- sodium hydroxide (NaOH) (I4/m): DFT (PBE) ρ 1.51 g/cc, decomposition energy ΔE_d (compound minus competing phases) 23 meV/atom, E_coh 3.46 eV/atom; vs measured: NaOH (Cmcm): density 2.03 g/cm³, cohesive energy 999.75 kJ/mol (enthalpy of atomisation at 298.15 K)
- CuCoO3 (R32): r²SCANh cell volume per atom 8.8 A^3/atom
- copper molybdate-III: r2SCAN meta-GGA maximum local moment m_max 0.66 Bohr magnetons, μ_0M_s 0.00 T, E(lowest non-FM order) − E(FM) -19 meV per magnetic atom
- Sr5Au2O8 (I4/mmm): r2SCAN meta-GGA ρ 6.60 g/cc, decomposition energy ΔE_d (compound minus competing phases) 127 meV/atom, E_coh 4.64 eV/atom
- Cu2Ni3O8 (C2/m): r2SCAN meta-GGA calculated E_g 0.25 eV
- RbCrSe2 (R3m): r2SCAN meta-GGA calculated E_g 1.27 eV
- AcPTe (P2_1/m): HSE06 hybrid DFT calculated E_g 1.09 eV
- ordered Cs0.5Na0.5 (F-43m): DFT (PBE) total magnetic moment per atom 0.00 μB/atom
- CsAg3S2 (R-3m): HSE06 hybrid DFT calculated direct gap E_g^dir 2.59 eV
- Cs2CoVF6 (Pmma): r2SCAN meta-GGA formation energy -2.81 eV/atom
- Na2MnTeO6 (P-31c): r²SCAN+rVV10 formation energy -1.81 eV/atom
- K2Ti2O5 (C2/m): r2SCAN meta-GGA cell volume per atom 15.6 A^3/atom